## SnSi3Ge4 [Amm2], +1.2% shear strain between [100] and [001]
DFT (PBE) results
energy difference ΔE with respect to the unstrained lattice: 0.570 meV/atom
shear stress: 0.634 GPa